Computed values

Q: What does vdW-DF-cx+SOC give for WPt2Cu (Cmmm)?
A: The electronic density of states near the Fermi level (within about 0.4 eV) is 0.496 states/eV per atom.